{"formula": "CaNi2RuO6", "sg": "R3", "case": "V_Ni[0] (site 2 of 2), 40-site supercell", "xc": "r²SCAN", "average nearest-neighbor outward relaxation at the defect site [Å]": 0.144, "largest atomic shift in the host crystal [Å]": 0.295}
{"formula": "Ba2Al4Si3Ge", "sg": "P-4m2", "case": "V_Si[0] (5-fold site), 30-site supercell", "xc": "MS0", "electronic density of states near the Fermi level (within about 0.4 eV) [states/eV per atom]": 0.349}